First-principles data

DFT-HSE06 run on HfO2 (Pca21), C on O's site next to Sr on Hf's site, in its lowest form at each charge (remark: the supercell may bias an open shell's anisotropy; not checked against measurements) finished: change in formation energy per unit tensile biaxial strain in the (001) plane for charge state +1 with the Fermi level at the valence band maximum = -223 meV/%, slope of defect formation energy vs. tensile strain, uniaxial stress along [100], charge +1, Fermi level at the valence band edge = -121 meV/%
DD-r2SCAN run on sapphire (Al2O3), complex of a Hf atom occupying an Al lattice site and an O self-interstitial, charge-state-specific ground-state geometry (remark: the supercell may bias an open shell's anisotropy; not checked against measurements) finished: change in formation energy per unit tensile biaxial strain in the (001) plane for charge state +2 with the Fermi level at the valence band maximum = -438 meV/%, strain derivative of the defect formation energy for uniaxial stress along [100] (tensile strain positive), charge state +2, EF at the VBM, minimum over defect orientations = -187 meV/%, strain coefficient of the formation energy (tension positive) for uniaxial loading along [100] with free lateral relaxation, most positive over orientations, charge +2, Fermi level at EV = -136 meV/%